Na3Li2Hg3 (P63/mcm) by r2SCAN meta-GGA => spectral bandwidth of optical hyperbolicity 0.00 eV, CIELAB chroma C*ab 1, color coordinate L* 93, CIELAB a* -1, CIELAB b* -1, smallest principal value of ħω_p 4.14 eV
BaCaPt intermetallic (Pnma), wavelength: 633, thickness: 10 by DFT (PBEsol) => smallest principal value of ħω_p 2.14 eV, optical transmission window width above the lowest-energy plasmon 0.00 eV, R at 633 nm 60 %, localized surface plasmon resonance quality factor −ε1/ε2 at 633 nm 0.62, color coordinate L* 76, CIELAB a* 4
titanium iron antimonide (TiFeSb) (F4̄3m) by r2SCAN meta-GGA => square root of the Fermi-surface average of v_F² 4.15 10⁵ m/s, difference in squared plasma frequency (majority spin minus minority spin) -9.2 eV²
Na2SrO2 (P-3m1) by r2SCAN+rVV10 => crystal density 3.70 g/cm3, E_compound − E_competing phases 17 meV/atom, cohesive energy Ec 4.01 eV per atom
lithium strontium silver hydride (LiSr₂AgH₆) (P4/mmm) by r2SCAN meta-GGA => ΔHf -0.43 eV per atom
lithium beryllium fluoride (LiBeF₃) (R3̄) by HSE06 hybrid DFT => calculated band gap 9.79 eV
Li2ScIn (Fm-3m) by r2SCAN+rVV10 => ΔHf -0.32 eV per atom
zirconium antimonide (Zr₃Sb) (I4̄) by r2SCAN, from the Fermi surface => mean intraband plasma frequency 1.29 eV
BNNb₂ (Cmcm) by r2SCAN meta-GGA => crystal density 7.92 g/cm3, E_compound − E_competing phases 33 meV/atom, cohesive energy Ec 7.02 eV per atom, electronic density of states at the Fermi level N(EF) 0.26 per eV per atom [lab value: density 7.85 g/cm³ (orthorhombic, powder, X-ray density, nitrogen-deficient BNNb2(1-x), X-ray diffraction)]
Ag₂GeO₆W (R3) by r2SCAN meta-GGA => ΔHf -1.47 eV per atom
ScCu2Si2 (I4/mmm) by r2SCAN+rVV10 => ΔHf -0.54 eV per atom
RaBaSn2O6 (P-6m2) by r2SCAN meta-GGA => crystal density 7.74 g/cm3, E_compound − E_competing phases 16 meV/atom, cohesive energy Ec 5.10 eV per atom
lithium nickel hydride (Li₂NiH₄) (I4/mmm) by DFT (PBEsol) => intrinsic resistivity at 300 K 8.2 μΩ-cm
GeCN2 (P2/c) by r2SCAN with independent particles and HSE06's gap, at long wavelengths => long-wavelength birefringence in the independent-particle approximation 0.828, zero-frequency IPA refractive index n(0) 2.10
S₄Se₄Si₃Ti (P4̄) by HSE06 hybrid DFT => calculated minimum direct band gap 2.26 eV
Cs2AgPdCl5 (P4/mmm) by r2SCAN meta-GGA => electron band mass 0.52 mₑ
rubidium scandium rhenium oxide (Rb₂ScReO₆) (Fm3̄m) by HSE06 hybrid DFT => calculated band gap 2.65 eV
Ag₃Sn intermetallic (Pmm2) by r2SCAN meta-GGA => crystal density 9.64 g/cm3, E_compound − E_competing phases 67 meV/atom, cohesive energy Ec 2.90 eV per atom, electronic density of states at the Fermi level N(EF) 0.30 per eV per atom [lab value: Ag3Sn (Cu3Ti type (oP8), Pmmn): density 9.93 g/cm³]
bismuth platinum niobium oxide (BiPtNbO₅) (Pm) by r2SCAN+rVV10 => crystal density 8.18 g/cm3, E_compound − E_competing phases 143 meV/atom, cohesive energy Ec 5.46 eV per atom
barium magnesium palladium hydride (Ba₂MgPdH₆) (Fm3̄m) by HSE06 hybrid DFT => V/N 13.4 Å³/atom
Li2SnTeO6 (R3) by a calculation of effective masses (r2SCAN on HSE06's structure, without spin-orbit coupling) => smallest principal effective mass of holes 3.51 mₑ, largest principal effective mass of holes 4.48 mₑ, energy separation between the highest and second-highest valence bands at the VBM k-point 0.16 eV, smallest r²SCAN direct gap between the first and second conduction bands near the band edge 4.74 eV, closest approach in energy of the top valence band to the next lower band around the VBM 0.00 eV
CaMgCd₄ intermetallic (F4̄3m), wavelength: 300, thickness: 10 by DFT (PBEsol) => CIELAB chroma C*ab 1, solar absorptance of a flat surface 20 %, T_vis (daylight, 10 nm thick film) 23 %, spectral bandwidth of optical hyperbolicity 0.00 eV, reflectance contrast between polarisations at 300 nm 0 points
Nd3Bi7 (Cmmm) by r2SCAN+rVV10 (remark: 4f moments left out) => magnetic moment 0.00 μ_B/atom
N₃NbS₃Ta₂ (Pmmn) by r2SCAN meta-GGA => crystal density 6.08 g/cm3, cohesive energy Ec 6.19 eV per atom
yttrium copper germanide (YCu₂Ge₂) (I4/mmm) by r2SCAN meta-GGA => crystal density 7.19 g/cm3, E_compound − E_competing phases -46 meV/atom, cohesive energy Ec 4.49 eV per atom, electronic density of states at the Fermi level N(EF) 0.22 per eV per atom
PdSn intermetallic (Pm3̄m), wavelength: 633, thickness: 10 by PBE, from the optical spectrum => plasma frequency of the Drude term 7.11 eV
As₂O₃Sr₃Te₃ (R3m), start: r²SCAN by GW (G0W0@r2SCAN) => calculated band gap 1.65 eV
CuAl2-type RhZr₂ by r2SCAN+rVV10 => solar absorptance of a flat surface 38 %, localized surface plasmon resonance quality factor −ε1/ε2 at 633 nm 0.02, R at 633 nm 58 %, T_vis (daylight, 10 nm thick film) 19 %, reflectance contrast between polarisations at 633 nm 1 points, mean imaginary relative permittivity ε″ due to interband transitions in the 800–2500 nm range 45.2
LaRuBN (P4/nmm) by isotropic Eliashberg theory in PBEsol => isotropic Eliashberg Tc 4.3 K
potassium oxide (K₂O) (P6̄2m) by r2SCAN meta-GGA => crystal density 2.68 g/cm3, E_compound − E_competing phases 44 meV/atom, cohesive energy Ec 2.64 eV per atom [lab value: K2O (Fm-3m): density 2.3 g/cm³ (298 K), cohesive energy 188.8 kcal/mol (experimental atomization energy per formula unit)]
S₃Sb₂ (Fdd2), gap: G0W0 by the Bethe-Salpeter equation (on r2SCAN's bands, from G0W0's gap) => calculated optical gap (first bright exciton, based on the G₀W₀ band gap) 2.92 eV
RhHg4 (Im-3m) by isotropic Eliashberg theory in PBEsol => isotropic Eliashberg Tc 1.6 K